Formula & Case & Method & Remark & Result \\
\hline
a 5-atom Mg cluster on bare Si(100), with buckled dimers (p(2×2)) & lowest form found, unreacted with the surface & rev-vdW-DF2 & the same calculation in r2SCAN+rVV10 missed its lab check; an atom lies within the surface; a cluster changed between flat and heaped in this method & formation energy per atom relative to the bulk metal -0.34 eV; Eb = (E_slab + n E_atom − E_cluster/slab)/n 1.72 eV; splitting energy into 3-atom + 2-atom adsorbed clusters 0.63 eV \\
monoclinic Ga2O3 & defect pair of a Ga vacancy and a Mg-for-Ga substitution, Ga sites: CN = 4 to O, d_avg = 1.84 Å, and CN = 6 to O, d_avg = 2.00 Å, M = 2 μB (q = -2), 1 μB (q = -3), metastable at q = -3 & DD-r²SCAN & the pair isn't bound at some charges; the host also self-traps holes; its two charges lie on unlike sites; such barriers missed their lab check, and real ones can be far lower & Marcus barrier for hole capture in charge state -3 0.82 eV \\